DFT results

* trigonal Ga8 N5 P3 (space group P3m1), +3% equibiaxial strain in (0001): PBE volume per atom 15.5 Å³ per atom
* hexagonal C2 Hf1 Si1 (space group P6₃mc): MACE-MPA-0 (machine-learned potential) (remark: doubtful: it relaxed to a cell whose proportions differ from the given one's by over 8%) min. optical phonon freq. at Γ (imag. as negative) 57.82 cm^-1
* orthorhombic Al3 B5 N8 (space group Amm2), under 2 GPa pressure: rev-vdW-DF2 computed E_gap 2.59 eV
* GaAlB2N4 (space group Cm), +2.4% biaxial strain in the (001) plane: PET-OMAD-S+D3(BJ) (machine-learned potential) volume per atom 8.4 Å³ per atom
* 2H-silicon carbide, -0.5% uniaxial strain parallel to [112̄0]: SevenNet-l3i5 (machine-learned potential) energy relative to the unstrained structure 0.268 meV per atom, uniaxial stress (tension positive) -1.630 GPa
* Ti3Sn (space group Fm-3m): PBEsol min. optical phonon freq. at Γ (imag. as negative) 159.5 cm^-1
* rhombohedral lead zinc selenide PbZnSe₂ (space group R3̄m), with the lattice vectors of PbZnS₂: PBEsol computed E_gap 0.00 eV
* hexagonal yttrium phosphide YP₂ (space group P6/mmm): PBE near-Fermi-level density of states (DOS, window half-width ≈ 0.2 eV) 0.401 states/eV per atom, average Fermi velocity 9.405 10⁵ m/s
* rhombohedral B2 O6 Pb1 Sn1 (space group R3̄): PBE heat of formation -1.98 eV atom⁻¹
* tetragonal barium zirconium titanium oxide Ba₃ZrTi₂O₉ (space group P4/mmm): PBEsol cell parameter a 4.063 angstrom, unit cell dimension c 12.10 angstrom, ρ_calc 6.176 g cm⁻³, average distance from each atom to its closest neighbor 2.163 angstrom, min. O–1NN distance 1.946 angstrom, longest O–X distance (X = first-shell neighbor) 2.132 angstrom
* SnGeO4 (space group Cmmm), +3.6% shear strain between [001] and [010]: rigid-ion Morse (force field) energy relative to the unstrained structure 3.850 meV per atom, shear stress σs 3.233 GPa
* HfTaN2 (space group Amm2): r²SCAN near-Fermi-level density of states (DOS, window half-width ≈ 0.4 eV) 0.308 states/eV per atom
* monoclinic hafnium titanium iodide HfTiI₈ (space group P2), -1% uniaxial strain parallel to [100]: PBE+D3(BJ) volume per atom 37.8 Å³ per atom
* monoclinic gallium aluminum oxide GaAlO₃ (space group Cm), +1.5% uniaxial strain parallel to [100]: PBE cell parameter a 12.37 angstrom, b-axis length 2.999 angstrom, unit cell dimension c 5.767 angstrom, ρ_calc 4.628 g cm⁻³, average distance from each atom to its closest neighbor 1.845 angstrom, min. Al–1NN distance 1.790 angstrom
* tetragonal Al1 B1 N2 (space group P4̄m2): PBEsol computed E_gap 2.94 eV
* tetragonal intermetallic FeCo₃PdNi₃ (space group P4̄m2), +1.2% uniaxial strain parallel to [001]: EAM (force field) volume per atom 11.7 Å³ per atom